{"formula": "amorphous InGaZnO4", "case": "In atom (bonded to 5 O; 3.66 Å from the defect) at interstitial H (charge +1; as a hydroxyl; nearest metals Ga at 2.5 Å, Zn at 2.5 Å, Zn at 2.5 Å, Zn at 2.6 Å and Ga at 3.0 Å)", "xc": "r2SCAN", "remark": "not checked against measurements; a learned potential made the glass; without the cell's charged background, about 0.2 eV higher per unit of positive charge; with the core hole its sign may differ", "In 1s BE shift (initial state only) vs. mean In BE of the defect-free film [eV]": -0.36, "initial-state indium 1s core-electron binding energy minus that of the same atom without the defect [eV]": 0.06}